Q: What does r2SCAN+U give for K3MnO3 [P21/c]?
A: The net magnetic moment μ is 0.00 μB per atom.

Task: estimate the r2SCAN+U result for Ca2FeRhO6 [P-1].
Answer: E_form -2.10 eV per atom